DFT results

Within r²SCAN, a dilute F impurity in V4GaC3 (space group P63/mmc, No. 194) is found to have a solution energy of F on the C site of -2.24 eV, a heat of solution of fluorine on the carbon sublattice at the solubility limit of 1.75 eV and a volume change per F atom substituting for C of 5.1 Å^3.
A dilute F impurity in titanium silicon carbide MAX phase was studied in r²SCAN, where its solution energy of F on the C site equals -2.66 eV, its heat of solution of fluorine on the carbon sublattice at the solubility limit equals 1.96 eV and its volume change per F atom substituting for C equals 0.1 Å^3.